Relaxed structures from a DFT study of an N vacancy near the interface of SiO2 on GaN(1-100)

They can include metastable forms and reference structures, such as a clean host or a free molecule. Learned potentials proposed many of the starting structures, and made any amorphous part.

A periodic cell (Ga80H4N79O70Si35, charge -2, net moment 1 μB), relaxed in r2SCAN:
268
Lattice="12.7344 0 0 0 10.3688 0 -0.7418 0.9081 25.2844" pbc="T T T"
N 10.893 4.716 0.405
Ga 10.906 2.742 0.593
N 4.574 4.851 0.635
Ga 1.391 8.052 0.618
N 10.852 9.901 0.636
N 1.466 10.044 0.598
Ga 1.405 2.804 0.693
N 7.712 4.626 0.697
N 1.396 4.757 0.668
Ga 10.932 7.945 0.651
Ga 7.735 8.028 0.693
Ga 4.594 2.892 0.809
Ga 4.548 8.069 0.812
N 4.623 10.025 0.823
Ga 7.732 2.711 0.942
N 7.698 9.998 0.896
Ga 12.521 0.245 1.505
Ga 12.483 5.43 1.481
N 12.51 2.196 1.566
Ga 9.34 5.374 1.553
Ga 2.965 5.487 1.61
N 9.339 7.322 1.614
N 12.545 7.383 1.584
Ga 9.348 0.222 1.724
Ga 2.987 0.29 1.702
N 2.983 2.24 1.68
N 9.405 2.166 1.714
Ga 6.168 5.437 1.666
N 2.919 7.429 1.673
N 6.159 7.38 1.68
Ga 6.149 0.276 1.841
N 6.115 2.215 1.827
N 12.505 4.786 3.343
Ga 12.51 2.824 3.421
N 2.969 4.81 3.433
N 9.349 4.778 3.41
Ga 12.529 8.007 3.432
N 12.527 9.971 3.367
Ga 9.371 2.827 3.521
Ga 2.966 2.855 3.512
N 6.151 4.805 3.489
Ga 2.94 8.025 3.514
Ga 6.155 8.003 3.531
Ga 9.346 7.974 3.465
N 9.349 9.932 3.514
N 2.966 9.982 3.496
Ga 6.148 2.856 3.611
N 6.147 9.952 3.603
Ga 1.352 0.244 4.383
Ga 10.961 0.223 4.386
N 1.355 2.2 4.366
N 4.539 2.2 4.447
N 7.774 2.188 4.434
N 10.957 2.179 4.395
Ga 1.351 5.424 4.36
Ga 4.543 5.442 4.417
Ga 7.768 5.424 4.395
Ga 10.949 5.418 4.359
N 1.353 7.376 4.404
N 4.54 7.387 4.418
N 7.76 7.368 4.411
N 10.948 7.367 4.369
Ga 4.538 0.247 4.469
Ga 7.769 0.229 4.457
Ga 1.363 2.82 6.226
Ga 10.938 2.827 6.237
N 1.365 4.773 6.188
N 4.557 4.788 6.232
N 7.761 4.782 6.217
N 10.941 4.779 6.193
Ga 10.948 7.997 6.23
N 1.366 9.956 6.205
N 10.944 9.952 6.208
Ga 4.549 2.837 6.28
Ga 7.763 2.83 6.273
Ga 1.368 7.998 6.264
Ga 4.539 8.006 6.282
Ga 7.751 8.006 6.266
N 4.546 9.956 6.267
N 7.755 9.957 6.265
N 2.954 2.169 7.122
N 12.509 2.173 7.124
N 9.356 7.366 7.144
N 6.163 2.189 7.152
N 9.35 2.184 7.167
Ga -0.199 5.402 7.195
Ga 2.939 5.408 7.182
Ga 6.161 5.42 7.158
Ga 9.359 5.413 7.154
N 2.954 7.361 7.189
N 6.147 7.372 7.166
N 12.515 7.352 7.158
Ga -0.209 10.59 7.164
Ga 2.945 10.586 7.181
Ga 6.147 10.601 7.17
Ga 9.361 10.598 7.159
Ga -0.215 2.822 8.971
Ga 2.948 2.813 8.968
Ga 6.159 2.842 8.996
Ga 9.339 2.831 9.02
N -0.199 4.763 9.01
N 2.978 4.756 8.978
N 6.184 4.791 8.978
N 9.347 4.776 8.975
Ga -0.192 7.962 9.031
Ga 6.13 8.008 9.027
Ga 9.363 8.006 8.992
N -0.225 9.917 8.965
N 2.971 9.91 8.982
N 6.15 9.958 8.978
N 9.343 9.963 8.978
Ga 2.931 7.955 9.085
N 1.361 2.048 9.758
N 4.57 2.166 9.848
N 10.924 2.178 9.909
Ga 4.558 5.426 9.895
Ga 7.774 5.404 9.935
Ga 10.949 5.388 9.938
N 10.93 7.347 9.931
N 7.76 7.36 9.87
Ga 1.377 10.498 9.931
Ga 4.546 10.581 9.909
Ga 7.735 10.625 9.878
Ga 10.951 10.594 9.893
N 7.735 2.212 9.951
N 1.34 7.339 10
N 4.559 7.388 10.01
Ga 1.442 5.31 10.288
Ga 1.32 2.967 11.473
Ga 4.527 2.865 11.646
Ga 10.941 2.844 11.747
N 4.639 4.794 11.684
Ga 7.787 8.044 11.662
N 10.952 9.944 11.7
N 4.554 9.995 11.732
N 7.727 9.991 11.677
Ga 7.7 2.854 11.82
N 7.795 4.79 11.789
N 10.845 4.779 11.772
Ga 10.969 7.997 11.756
N 1.408 9.843 11.752
Ga 4.6 8.067 11.905
Ga 1.437 7.858 11.975
N 2.889 2.241 12.424
Ga 2.927 5.671 12.401
N -0.178 2.1 12.553
N 9.328 2.15 12.625
Ga -0.177 5.36 12.632
Ga 9.346 10.591 12.572
Ga 6.167 5.41 12.65
N 6.289 7.362 12.662
N 9.338 7.433 12.664
Ga -0.172 10.505 12.663
Ga 2.939 10.625 12.703
Ga 6.139 10.582 12.68
N 6.074 2.174 12.75
Ga 9.349 5.447 12.8
N -0.29 7.356 12.908
N 3.276 7.528 13.261
H 9.381 2.427 13.607
O 2.585 4.585 13.821
Si 2.782 3.015 13.989
Si -0.01 2.772 14.153
O -0.332 4.337 14.162
O 6.097 4.475 14.213
O 6.154 9.582 14.213
O 9.225 9.802 14.185
H 2.942 10.398 14.206
Si 5.71 2.933 14.322
Si 6.439 8.008 14.301
Si 9.27 8.205 14.263
O -0.219 9.642 14.288
Si 12.169 8.091 14.497
O 9.421 5.044 14.591
O 1.472 2.402 14.726
O 4.163 2.657 14.741
Si 3.752 7.525 14.946
O 7.897 7.653 14.938
O 11.638 1.926 15.021
O 10.634 7.773 14.991
O 5.338 7.152 15.108
O 6.479 2.175 15.508
O 0.215 7.391 15.736
O 3.726 8.956 15.779
O 2.988 6.44 15.9
Si 9.337 4.707 16.149
O 7.883 4.116 16.521
Si 11.365 2.3 16.553
O 10.375 3.545 16.597
Si 7.22 2.699 16.828
O 8.222 1.475 17.092
O 0.026 2.713 17.252
O 9.585 5.865 17.257
Si 0.134 7.579 17.345
O 10.764 1.041 17.383
Si 3.92 9.188 17.363
Si 2.842 6.432 17.513
O 0.428 9.157 17.586
O 2.824 10.323 17.758
O 1.282 6.588 17.93
O 6.335 2.937 18.148
O 3.644 7.737 18.062
O 5.315 9.657 18.074
Si 9.343 1.102 18.151
O 3.455 5.116 18.234
O 11.511 7.266 18.158
Si 1.434 9.992 18.515
Si 10.131 6.552 18.599
Si 0.419 2.507 18.796
O 8.999 10.072 18.814
O 0.771 0.964 19.085
O 1.653 3.447 19.108
O 8.971 7.551 19.118
O 9.401 2.268 19.284
O 4.157 2.795 19.424
Si 3.107 4.012 19.37
Si 5.742 2.549 19.58
O 11.942 2.967 19.747
O 1.803 9.018 19.73
Si 5.641 9.844 19.669
Si 8.567 8.922 19.841
O 6.04 1.014 19.949
O 10.43 5.63 19.93
O 6.957 8.975 20.097
Si 10.577 2.418 20.391
O 4.318 9.522 20.575
O 6.381 3.423 20.792
O 10.877 0.936 20.935
O 3.111 4.635 20.858
O 3.256 7.201 20.919
Si 2.903 8.758 20.86
O 8.146 5.363 21.149
O 5.453 5.83 21.233
O 9.442 9.108 21.21
Si 9.749 5.103 21.31
O 10.061 3.515 21.456
Si 3.853 5.871 21.546
Si 6.679 4.811 21.555
O 12.069 9.013 21.769
Si 10.723 9.938 21.782
O 2.073 9.141 22.184
O 10.336 5.776 22.7
Si 0.584 9.302 22.801
O 3.469 5.797 23.128
O 0.323 10.892 23.114
O 6.7 4.699 23.176
O 10.536 10.451 23.296
O 2.634 0.913 23.84
O 8.214 11.058 23.816
O 8.265 6.628 23.938
O 5.43 11.093 23.881
Si 9.872 6.481 24.099
O 5.623 6.835 24.123
O 0.53 8.441 24.162
Si 9.749 1.051 24.282
Si 1.1 1.304 24.267
Si 6.897 5.876 24.26
O 10.092 2.617 24.354
O 0.789 2.868 24.364
Si 4.034 6.636 24.379
O 10.432 7.945 24.356
Si 6.864 1.185 24.543
Si 4.034 1.32 24.504
O 4.08 2.916 24.543
O 3.474 8.119 24.52
H 7.032 8.748 24.466
O 6.959 2.759 24.657
H 0.687 6.006 24.988

A periodic cell (Ga80H4N79O70Si35, charge -3, net moment 2 μB), relaxed in r2SCAN:
268
Lattice="12.7344 0 0 0 10.3688 0 -0.7418 0.9081 25.2844" pbc="T T T"
N 10.887 4.715 0.377
Ga 10.901 2.743 0.579
N 4.575 4.854 0.63
Ga 10.928 7.944 0.645
Ga 1.386 8.054 0.618
N 10.846 9.901 0.621
N 1.469 10.046 0.582
Ga 1.4 2.806 0.682
N 7.708 4.63 0.683
N 1.395 4.758 0.658
Ga 7.729 8.029 0.687
Ga 4.592 2.895 0.805
Ga 4.544 8.073 0.81
N 4.623 10.03 0.811
Ga 7.731 2.714 0.933
N 7.694 10 0.883
Ga 12.518 0.244 1.496
Ga 9.34 5.374 1.547
Ga 12.476 5.428 1.472
N 12.506 2.195 1.552
Ga 2.96 5.486 1.607
N 9.33 7.324 1.602
N 12.54 7.384 1.574
Ga 9.344 0.221 1.718
Ga 2.985 0.291 1.696
N 2.98 2.241 1.67
N 9.401 2.166 1.705
Ga 6.167 5.438 1.668
N 2.917 7.43 1.666
N 6.155 7.382 1.674
Ga 6.147 0.277 1.836
N 6.114 2.217 1.82
N 12.5 4.783 3.337
Ga 12.505 2.822 3.411
N 2.966 4.808 3.43
N 9.338 4.775 3.405
Ga 12.523 8.004 3.424
N 12.523 9.968 3.359
Ga 9.363 2.824 3.514
Ga 2.961 2.854 3.505
N 6.145 4.803 3.488
Ga 2.937 8.023 3.508
Ga 6.15 8.002 3.526
Ga 9.335 7.972 3.455
N 9.34 9.93 3.507
N 2.964 9.98 3.489
Ga 6.144 2.855 3.607
N 6.142 9.951 3.597
Ga 10.939 5.413 4.346
Ga 1.348 0.241 4.374
Ga 10.955 0.22 4.374
N 1.352 2.196 4.361
N 4.535 2.199 4.445
N 7.768 2.185 4.434
N 10.951 2.175 4.388
Ga 1.345 5.42 4.352
Ga 4.538 5.44 4.414
Ga 7.76 5.422 4.394
N 1.35 7.372 4.397
N 4.537 7.386 4.418
N 7.752 7.367 4.412
N 10.937 7.363 4.357
Ga 4.535 0.246 4.464
Ga 7.762 0.228 4.454
Ga 1.358 2.817 6.216
Ga 10.926 2.823 6.225
N 1.359 4.77 6.188
N 4.549 4.787 6.236
N 7.744 4.782 6.223
N 10.926 4.775 6.187
Ga 10.929 7.994 6.209
N 10.933 9.95 6.203
N 1.365 9.952 6.202
Ga 4.544 2.836 6.274
Ga 7.752 2.83 6.269
Ga 1.364 7.994 6.251
Ga 4.537 8.006 6.277
Ga 7.738 8.005 6.264
N 4.544 9.957 6.267
N 7.744 9.956 6.267
N 2.95 2.168 7.124
N 12.501 2.166 7.113
Ga 9.345 5.413 7.146
N 12.498 7.346 7.129
N 9.344 7.366 7.144
Ga 12.519 10.584 7.145
N 6.154 2.19 7.162
N 9.34 2.184 7.167
Ga 2.933 5.411 7.175
Ga 6.148 5.422 7.164
Ga 12.519 5.398 7.169
N 2.952 7.362 7.187
N 6.137 7.375 7.182
Ga 2.942 10.582 7.176
Ga 6.14 10.602 7.173
Ga 9.351 10.598 7.152
Ga -0.232 2.804 8.95
Ga 2.947 2.813 8.96
Ga 6.147 2.846 9
Ga 9.325 2.833 9.013
N -0.231 4.748 8.989
N 2.964 4.761 8.981
N 6.161 4.797 8.995
N 9.326 4.779 8.976
Ga -0.22 7.958 8.983
Ga 6.118 8.013 9.04
Ga 9.347 8.009 8.984
N -0.226 9.914 8.954
N 2.973 9.909 8.985
N 6.143 9.964 8.99
N 9.334 9.965 8.977
Ga 2.932 7.952 9.078
N 1.351 2.052 9.755
N 4.559 2.173 9.865
N 10.912 2.177 9.901
Ga 4.538 5.44 9.914
Ga 7.757 5.411 9.938
Ga 10.924 5.392 9.927
N 1.308 7.295 9.909
N 10.919 7.349 9.919
N 7.752 7.368 9.888
Ga 1.376 10.494 9.918
Ga 4.542 10.582 9.926
Ga 7.73 10.63 9.882
Ga 10.947 10.593 9.877
N 7.725 2.217 9.959
N 4.552 7.4 10.045
Ga 1.37 5.275 10.191
Ga 1.351 2.977 11.459
Ga 10.935 2.846 11.732
Ga 4.509 2.891 11.656
N 4.585 4.83 11.715
Ga 10.969 8.01 11.736
Ga 7.802 8.054 11.68
N 1.42 9.803 11.729
N 7.734 10.003 11.688
N 10.963 9.956 11.688
Ga 7.693 2.866 11.823
N 7.773 4.801 11.796
N 10.824 4.779 11.762
N 4.566 9.999 11.756
Ga 1.395 7.773 11.852
Ga 4.633 8.074 11.966
N 2.883 2.233 12.434
N -0.163 2.12 12.529
Ga 2.921 5.804 12.512
N 9.327 2.163 12.623
Ga -0.204 5.376 12.616
Ga -0.148 10.501 12.636
Ga 9.36 10.606 12.562
Ga 6.147 5.433 12.662
N 6.34 7.374 12.719
N 9.362 7.444 12.671
Ga 2.935 10.596 12.709
Ga 6.149 10.597 12.697
N 6.065 2.195 12.763
Ga 9.334 5.456 12.796
N -0.304 7.363 12.883
N 3.495 7.482 13.406
H 9.389 2.44 13.604
O 2.512 4.588 13.808
Si 2.759 3.029 13.986
Si -0.019 2.78 14.135
O -0.359 4.341 14.145
O 6.077 4.499 14.228
O 6.218 9.606 14.237
O 9.306 9.825 14.181
H 2.922 10.38 14.217
Si 5.693 2.956 14.328
Si 9.341 8.228 14.264
O -0.175 9.652 14.272
Si 6.522 8.034 14.355
Si 12.223 8.098 14.473
O 9.386 5.032 14.587
O 1.454 2.407 14.729
O 4.141 2.695 14.746
O 11.629 1.926 14.998
O 7.989 7.695 14.975
O 10.698 7.782 14.996
Si 3.917 7.493 15.051
O 5.51 7.198 15.285
O 6.45 2.193 15.521
O 0.287 7.388 15.703
O 3.786 8.942 15.843
O 3.142 6.389 15.977
Si 9.318 4.7 16.145
Si 11.354 2.292 16.532
O 10.354 3.53 16.58
O 7.866 4.119 16.552
Si 7.204 2.696 16.839
O 8.219 1.476 17.076
O 0.008 2.712 17.24
O 9.591 5.861 17.243
Si 0.184 7.555 17.314
O 10.757 1.028 17.359
Si 3.955 9.187 17.419
Si 2.908 6.42 17.573
O 0.468 9.133 17.577
O 2.853 10.324 17.796
O 1.328 6.568 17.915
Si 9.341 1.107 18.137
O 11.554 7.228 18.114
O 3.67 7.744 18.134
O 5.348 9.662 18.121
O 6.324 2.894 18.169
O 3.503 5.113 18.323
Si 1.448 9.981 18.521
Si 10.159 6.552 18.573
Si 0.419 2.498 18.779
O 8.978 10.093 18.821
O 0.757 0.951 19.062
O 1.673 3.421 19.074
O 9.016 7.575 19.085
O 9.418 2.284 19.257
Si 3.113 3.98 19.414
O 4.162 2.762 19.476
Si 5.751 2.52 19.613
O 11.958 2.97 19.744
O 1.807 9.02 19.748
Si 5.664 9.822 19.718
Si 8.589 8.922 19.839
O 10.435 5.635 19.91
O 6.053 0.993 20.009
O 6.982 8.948 20.124
Si 10.583 2.426 20.378
O 4.336 9.476 20.607
O 6.404 3.41 20.801
O 10.876 0.941 20.917
O 3.077 4.59 20.905
O 3.226 7.162 20.912
Si 2.906 8.729 20.873
O 8.138 5.374 21.118
O 5.426 5.796 21.223
O 9.467 9.104 21.2
Si 9.743 5.115 21.291
O 10.056 3.526 21.434
Si 6.68 4.81 21.551
Si 3.829 5.842 21.561
O 12.083 9.021 21.755
Si 10.738 9.945 21.776
O 2.083 9.121 22.195
O 10.326 5.792 22.673
Si 0.59 9.3 22.802
O 3.451 5.794 23.14
O 0.335 10.893 23.097
O 6.715 4.701 23.165
O 10.541 10.465 23.281
O 2.639 0.921 23.821
O 8.211 11.056 23.799
O 8.258 6.638 23.912
O 5.429 11.1 23.863
Si 9.865 6.488 24.085
O 5.617 6.828 24.093
O 0.521 8.439 24.157
Si 9.743 1.053 24.275
Si 1.105 1.307 24.258
O 10.083 2.619 24.334
O 0.79 2.871 24.348
Si 6.897 5.881 24.253
O 10.422 7.954 24.336
Si 4.032 6.639 24.383
Si 6.863 1.187 24.534
Si 4.036 1.325 24.496
O 4.082 2.922 24.533
O 3.479 8.124 24.511
H 7.007 8.75 24.459
O 6.959 2.76 24.645
H 0.686 6.012 24.979

A periodic cell (Ga80H4N79O70Si35, charge +3), relaxed in r2SCAN:
268
Lattice="12.7344 0 0 0 10.3688 0 -0.7418 0.9081 25.2844" pbc="T T T"
N 10.904 4.682 0.429
Ga 10.915 2.711 0.596
N 4.581 4.81 0.644
Ga 10.946 7.916 0.637
Ga 1.402 8.031 0.584
N 10.862 9.87 0.646
N 1.467 10.021 0.609
Ga 1.415 2.781 0.703
N 7.722 4.602 0.726
N 1.407 4.732 0.686
Ga 7.747 7.994 0.702
Ga 4.601 2.857 0.813
Ga 4.554 8.029 0.786
N 4.626 9.986 0.84
N 7.704 9.957 0.922
Ga 7.739 2.684 0.954
Ga 12.527 0.222 1.491
Ga 9.353 5.348 1.55
Ga 12.491 5.412 1.467
N 12.519 2.172 1.593
Ga 2.979 5.466 1.596
N 9.359 7.295 1.636
N 12.562 7.363 1.592
Ga 9.357 0.193 1.72
Ga 2.991 0.261 1.694
N 9.415 2.139 1.742
N 2.991 2.212 1.709
Ga 6.174 5.408 1.659
N 6.161 7.349 1.696
N 2.924 7.406 1.679
Ga 6.154 0.245 1.841
N 6.121 2.185 1.855
Ga 12.524 2.814 3.42
N 9.366 4.764 3.443
N 12.523 4.777 3.371
Ga 12.547 7.998 3.418
N 12.542 9.961 3.394
Ga 2.982 2.843 3.512
Ga 9.388 2.811 3.525
N 2.986 4.8 3.459
N 6.166 4.79 3.52
Ga 2.953 8.014 3.498
Ga 6.169 7.989 3.52
Ga 9.368 7.961 3.461
N 9.368 9.918 3.541
N 2.978 9.97 3.522
Ga 6.164 2.841 3.615
N 6.162 9.937 3.633
Ga 1.368 5.423 4.34
Ga 10.965 5.415 4.346
Ga 1.365 0.244 4.37
Ga 10.977 0.218 4.379
N 1.371 2.199 4.41
N 10.977 2.174 4.439
Ga 4.563 5.436 4.404
Ga 7.786 5.416 4.392
N 1.369 7.373 4.437
N 4.55 7.38 4.448
N 7.778 7.36 4.436
N 10.975 7.363 4.409
Ga 4.554 0.24 4.459
Ga 7.787 0.222 4.45
N 4.551 2.194 4.489
N 7.791 2.181 4.475
Ga 1.382 2.837 6.226
Ga 10.957 2.832 6.243
N 1.389 4.793 6.234
N 10.964 4.788 6.233
Ga 10.97 8.013 6.23
N 1.387 9.975 6.247
Ga 4.577 2.843 6.282
Ga 7.79 2.836 6.278
N 4.581 4.796 6.276
N 7.785 4.79 6.264
Ga 1.387 8.02 6.251
Ga 4.568 8.02 6.267
Ga 7.781 8.014 6.25
N 4.566 9.97 6.306
N 7.782 9.965 6.299
N 10.967 9.966 6.251
Ga -0.196 5.436 7.147
Ga 2.979 5.441 7.136
N -0.194 2.2 7.195
N 2.973 2.2 7.188
N 6.184 2.205 7.205
N 9.377 2.204 7.223
Ga 6.19 5.437 7.154
Ga 9.383 5.434 7.155
N -0.18 7.384 7.237
N 2.969 7.39 7.24
N 6.169 7.384 7.192
N 9.384 7.385 7.183
Ga -0.194 10.614 7.152
Ga 2.968 10.615 7.159
Ga 6.18 10.618 7.155
Ga 9.38 10.618 7.165
Ga 3.002 2.845 8.979
Ga -0.216 2.852 8.991
Ga 6.208 2.862 9.008
Ga 9.364 2.86 9.037
N 2.994 4.802 9.036
N 6.203 4.814 9.039
N 9.395 4.81 9.026
Ga 6.187 8.032 9
Ga 9.385 8.047 8.989
N -0.195 9.979 9.027
N 2.982 9.986 9.045
N 6.185 9.981 9.008
N 9.371 10.001 9.028
N -0.187 4.808 9.059
Ga -0.185 8.031 9.057
Ga 2.986 8.036 9.063
Ga 1.405 5.488 9.844
N 1.399 2.21 9.9
N 4.6 2.209 9.927
Ga 7.818 5.45 9.936
Ga 4.609 5.459 9.883
N 7.79 7.401 9.903
Ga 1.375 10.606 9.899
Ga 4.614 10.623 9.872
Ga 10.952 10.645 9.929
Ga 7.765 10.663 9.903
N 7.763 2.247 10.011
N 10.959 2.235 9.989
Ga 10.949 5.456 9.974
N 4.578 7.401 10.009
N 10.966 7.404 9.991
N 1.419 7.392 10.129
Ga 1.394 2.818 11.668
Ga 4.621 2.847 11.719
Ga 7.803 8.102 11.674
N 7.731 10.051 11.726
Ga 10.951 2.894 11.804
O 1.485 4.827 11.81
N 4.607 4.803 11.777
N 7.845 4.83 11.798
Ga 4.649 8.041 11.829
Ga 10.936 8.068 11.791
N 1.374 9.939 11.819
N 4.622 9.975 11.768
N 10.963 10.015 11.77
Ga 7.748 2.892 11.857
N 10.947 4.843 11.852
Ga 1.378 8.01 12.009
Ga 3.005 10.627 12.36
N 2.97 2.159 12.538
Ga 3.089 5.514 12.58
Ga 9.34 10.65 12.638
N -0.119 2.232 12.662
N 9.365 2.212 12.7
Ga 6.262 5.476 12.666
N 6.275 7.408 12.653
N 9.329 7.478 12.705
Ga -0.23 10.621 12.75
Ga 6.207 10.633 12.784
N 6.099 2.246 12.87
Ga -0.35 5.494 12.902
Ga 9.348 5.494 12.875
N -0.247 7.402 12.941
N 3.088 7.357 13.075
H 9.4 2.489 13.684
O 6.388 4.605 14.248
O 9.125 9.848 14.229
Si 3.04 2.211 14.293
Si 0.107 2.866 14.286
O 0.138 4.469 14.271
Si 6.363 8.022 14.323
Si 9.212 8.254 14.313
O 6.049 9.592 14.266
O -0.169 9.71 14.319
Si 5.761 3.156 14.405
O 4.109 3.391 14.531
O 9.68 5.094 14.624
Si 12.163 8.179 14.567
H 3.557 0.868 14.684
O 1.563 2.395 14.848
Si 3.584 7.441 14.872
O 7.824 7.654 14.934
O 11.653 2.111 15.036
O 5.176 7.122 14.965
O 10.62 7.87 14.984
O 2.812 6.248 15.649
O 3.474 8.907 15.562
O 6.108 2.28 15.689
O 0.212 7.435 15.737
O 8.214 3.595 16.144
Si 9.458 4.621 16.17
Si 11.395 2.33 16.636
O 10.745 3.795 16.72
Si 7.184 2.609 16.877
O 10.503 1.101 17.137
O 7.889 1.213 17.221
Si 3.723 9.087 17.224
O 0.11 2.347 17.322
O 9.198 5.709 17.328
Si 2.691 6.244 17.326
Si -0.014 7.438 17.374
O 2.553 10.141 17.585
O 3.55 7.554 17.74
O 1.164 6.416 17.814
O 0.175 8.985 17.796
O 11.311 6.974 17.945
O 5.111 9.579 17.901
O 3.3 4.914 17.973
Si 9.212 1.005 18.116
O 6.52 3.252 18.189
Si 9.943 6.403 18.604
Si 1.321 9.784 18.598
O 9.139 9.939 18.773
Si 0.451 2.285 18.912
O 8.867 7.465 19.14
O 9.357 2.206 19.2
O 1.713 3.2 19.179
O 0.76 0.745 19.29
Si 3.072 4.01 19.323
O 4.284 2.974 19.468
Si 5.575 9.895 19.472
O 6.059 1.057 19.561
Si 5.854 2.644 19.551
O 1.929 8.738 19.641
O 11.906 2.837 19.704
Si 8.517 8.876 19.815
O 10.372 5.535 19.917
O 6.89 9.028 19.907
Si 10.512 2.338 20.354
O 4.266 9.725 20.432
O 2.955 4.911 20.647
O 10.77 0.86 20.903
O 6.533 3.253 20.886
Si 2.976 8.811 20.869
O 3.612 7.38 21.125
O 8.142 5.319 21.195
O 5.445 5.595 21.195
O 9.348 9.05 21.214
Si 9.734 5.028 21.333
O 10.024 3.433 21.426
Si 3.886 5.873 21.537
Si 6.716 4.687 21.612
O 12.03 8.999 21.746
Si 10.649 9.875 21.774
O 2.025 9.246 22.081
O 10.342 5.697 22.714
Si 0.551 9.326 22.763
O 3.485 5.7 23.112
O 0.283 10.907 23.116
O 6.719 4.647 23.231
O 10.508 10.397 23.292
O 8.21 11.021 23.837
O 2.625 0.868 23.859
O 5.428 11.043 23.902
O 8.281 6.6 23.97
Si 9.888 6.434 24.1
O 5.623 6.793 24.131
O 0.557 8.453 24.123
Si 9.747 1.018 24.279
Si 1.094 1.289 24.264
Si 6.909 5.851 24.278
O 10.099 2.582 24.369
O 0.806 2.855 24.385
Si 4.031 6.573 24.358
O 10.473 7.889 24.367
Si 4.03 1.279 24.509
O 3.45 8.049 24.517
H 7.044 8.697 24.481
Si 6.86 1.144 24.557
O 4.081 2.874 24.559
O 6.953 2.714 24.69
H 0.7 5.965 24.998
